Computed values

We ran DD-r2SCAN on H at an interstitial site in HfO2 (space group Pca21) (net spin 0 μB at charge +1 and 1 μB at charge 0) (remark: one charge is never the lowest (negative U); such values missed their lab check) and found that its Franck–Condon relaxation energy in charge state +1 after a vertical transition from charge state 0 is 1.72 eV, its Huang–Rhys S of the final charge state +1 after a vertical transition at the geometry of charge state 0 is 40, its effective phonon energy ħΩ in charge state +1, along the +1/0 configuration coordinate is 40 meV, its effective phonon energy ħΩ in charge state 0, along the +1/0 configuration coordinate is 40 meV and its emission bandwidth at 0 K for hole capture by a center of charge 0 is 0.72 eV.